{"formula": "V4Cr2Mn3(10-11) surface", "sg": "P-3m1, No. 164", "case": "12.6 Å film", "xc": "HSE06", "density of states within about 0.2 eV of the Fermi energy [states/eV per atom]": 0.400}
{"formula": "ordered W0.5Mo0.5STe", "case": "S-site Se (SeS) (next to 1 Mo and 2 W) in a sheet, 1 in 12", "xc": "HISS", "calculated largest eigenvalue gap in the neighborhood of the Fermi level [eV]": 1.640, "calculated energy gap between occupied and unoccupied states [eV]": 1.640}
{"formula": "4H-gallium selenide", "case": "sheet, 2 layers", "xc": "MACE-MPA-0+D3(BJ) (machine-learned potential)", "cleavage energy [J m-2]": 0.34}
{"formula": "FePt2Ni(100) surface", "sg": "I-4m2, No. 119", "case": "5.6 Å film", "xc": "HISS", "calculated bandgap [eV]": 0.00}
{"formula": "cubic perovskite BaMoO3", "sg": "Pm-3m", "case": "Nb substituting for Ba, 1 in 8", "xc": "r²SCAN+D3(BJ)-ATM", "remark": "doubtful: the cell's symmetry or starting geometry may have kept it from a lower structure", "density of states within about 0.4 eV of the Fermi energy [states/eV per atom]": 0.457}
{"formula": "Ga2Al2As3Sb", "sg": "Cmm2", "xc": "PBEsol", "cell volume per atom [Å³ per atom]": 24.3}
{"formula": "SrAl(11-20) surface", "sg": "R-3m, No. 166", "case": "8.9 Å film", "xc": "PET-OMAD-S (machine-learned potential)", "specific surface energy [J m-2]": 0.66}
{"formula": "Mn5CoNi4", "sg": "P4/m", "xc": "PET-OMat-S (machine-learned potential)", "cell volume per atom [Å³ per atom]": 12.2}
{"formula": "Rb2WClI3Br2", "sg": "Cm, No. 8", "xc": "mBEEF", "cell volume per atom [Å³ per atom]": 38.4}
{"formula": "V3Si", "sg": "C2", "case": "Zn substituting for Si, 1 in 8", "xc": "HSE06", "remark": "doubtful: the cells may differ in a second way, such as a distortion that only some of them made, so their differences needn't come from the stated change", "density of states within about 0.4 eV of the Fermi energy [states/eV per atom]": 0.525}
{"formula": "MgH4O2I2", "sg": "C2/m, No. 12", "case": "I-site Te (TeI), 1 in 6", "xc": "r²SCAN+D3(BJ)", "remark": "doubtful: it includes the strain energy of another functional's geometry", "ΔE_sub [eV]": 2.55}
{"formula": "NbIrCo(11-20) surface", "sg": "P63/mmc, No. 194", "case": "8.4 Å film", "xc": "PBEsol", "specific surface energy [J m-2]": 2.64}
{"formula": "K2MnH6(110) surface", "sg": "Fm-3m, No. 225", "case": "11.4 Å film", "xc": "r2SCAN", "ionisation energy [eV]": 6.00}
{"formula": "Ca2Au2Zn(100) surface", "sg": "P4/mbm, No. 127", "case": "3.7 Å film", "xc": "r2SCAN", "specific surface energy [J m-2]": 0.83}
{"formula": "ScCoTiSi2(010) surface", "sg": "C2/m, No. 12", "case": "3.9 Å film", "xc": "r2SCAN", "specific surface energy [J m-2]": 2.21}
{"formula": "Li3MnO4 (lithium manganate(V))", "sg": "Pmn21, No. 31", "xc": "r2SCAN", "maximum spin magnetic moment on a single atom [μ_B]": 1.580}